Calculated properties

[LAK on r2SCAN geometries] amorphous InGaZnO₄ (a-InGaZnO₄), O atom (bonded to 4 Zn; 3.91 Å from the defect) at interstitial H (charge -1; as a hydroxyl; nearest metals Ga at 2.4 Å, Zn at 2.6 Å, In at 2.8 Å, Ga at 3.1 Å and Zn at 3.3 Å) (remark: such values missed their lab check; a learned potential made the glass; metals trap two of the electrons, and in HSE06 such forms are almost never as stable as charge +1; includes a lasting rearrangement of the glass): ¹⁷O QCC (C_Q) = -1.67 MHz